Computed values

formula & symmetry & functional & formation energy [eV/atom] \\
\hline
TiSn$_2$O$_6$ & P4$_2$/mnm, #136 & r2SCAN & -2.32 \\